Simulation summary

ωB97X-D3(BJ) predicts that the protonolysis reaction WOCl3F(g) + HF(g) → WOCl2F2(g) + HCl(g) has a length of the reacting W–Cl bond in the first reactant of 2.28 angstrom, a Mayer bond order in reactant 1 of the W–Cl bond involved in the reaction of 1.10, a Hirshfeld charge of W in the first reactant of 0.76 e, a d(H–F) of the reacting bond in the second reactant of 0.93 angstrom and a H-F Mayer BO (reacting bond, reactant 2) of 0.97.

ωB97X-D3(BJ) predicts that the TS of the protolysis W(CH3O)Cl4(g) + CH3OH(g) → W(CH3O)2Cl3(g) + HCl(g) (doublet pathway) has a breaking W–Cl bond length of 2.66 angstrom, a Mayer bond order of the scissile tungsten–chlorine bond of 0.43, a breaking H–O bond length of 1.43 angstrom, a Mayer bond order of the scissile hydrogen–oxygen bond of 0.21, an incipient W–O bond distance of 1.95 angstrom and a MBO(W···O) for the bond being formed of 0.86.

ωB97X-D3(BJ) predicts that the transition state of the gas-phase reaction WCl5 + SiH3OH → W(OSiH3)Cl4 + HCl (doublet path; second reactant: a molecular model of a lone silanol, in its smallest model; surface modeled: silica) has a breaking W–Cl bond length of 2.59 angstrom, a Mayer bond order of the scissile tungsten–chlorine bond of 0.51, a breaking H–O bond length of 1.30 angstrom, a Mayer bond order of the scissile hydrogen–oxygen bond of 0.31, an incipient W–O bond distance of 1.98 angstrom and a MBO(W···O) for the bond being formed of 0.75.

ωB97X-D3(BJ) gives the first-order saddle point for WOCl4 + HN(CH3)2 -> WO(N(CH3)2)Cl3 + HCl in the gas phase (protolysis step) (reaction path with spin multiplicity 1) a breaking W–Cl bond length of 2.87 angstrom, a Mayer bond order of the scissile tungsten–chlorine bond of 0.36, a breaking H–N bond length of 1.50 angstrom, a Mayer bond order of the scissile hydrogen–nitrogen bond of 0.21, an incipient W–N bond distance of 2.05 angstrom and a MBO(W···N) for the bond being formed of 0.86.

ωB97X-D3(BJ) gives an intermediate of the gas-phase ligand exchange WH3Cl2 + AlH3 → WH4Cl + AlH2Cl (doublet, with both the old and the new bonds) a distance between the W and Cl atoms whose bond is broken in the reaction of 2.67 angstrom, a bond order (Mayer) of the W–Cl bond broken on going from reactants to products of 0.31, a distance between the Al and H atoms whose bond is broken in the reaction of 1.74 angstrom, a bond order (Mayer) of the Al–H bond broken on going from reactants to products of 0.47, a W-H bond distance (bond that forms during the reaction) of 1.86 angstrom and a W–H Mayer BO (bond made in the reaction) of 0.49.

ωB97X-D3(BJ) predicts that the activated complex through which WO(CH3)3Cl and Al(CH3)3 exchange ligands in the gas phase to form WO(CH3)4 and Al(CH3)2Cl (reaction path with spin multiplicity 1) has a breaking W–Cl bond length of 2.38 angstrom, a Mayer bond order of the scissile tungsten–chlorine bond of 0.94, a breaking Al–C bond length of 3.06 angstrom, a Mayer bond order of the scissile aluminum–carbon bond of 0.08, an incipient W–C bond distance of 2.17 angstrom and a MBO(W···C) for the bond being formed of 1.02.

ωB97X-D3(BJ) predicts that the reactant-side complex (gas-phase protolysis, WO2(OH)Cl + H2O → WO2(OH)2 + HCl) (multiplicity = 1) has a distance between the W and Cl atoms whose bond is broken in the reaction of 2.31 angstrom, a bond order (Mayer) of the W–Cl bond broken on going from reactants to products of 0.96, a distance between the H and O atoms whose bond is broken in the reaction of 0.97 angstrom, a bond order (Mayer) of the H–O bond broken on going from reactants to products of 0.96, a W-O bond distance (bond that forms during the reaction) of 2.39 angstrom and a W–O Mayer BO (bond made in the reaction) of 0.26.